formula; system; functional; remark; recoil energy at the ejection threshold [eV]; ratio of the recoil energy threshold to the removal energy with atoms held fixed
dimerized Si(100) (2×1) carrying 0.8 Br atoms/nm² on former H sites of an adlayer of one H per dimer atom; recoil ejection of Br from the surface, topmost Br, bonded to 1 surface Si atom, initial velocity along the outward normal, 1.18 nm² supercell, T = 0 K; r2SCAN molecular dynamics; this method missed its lab check on differences between elements' cohesive energies; 4.80; 1.31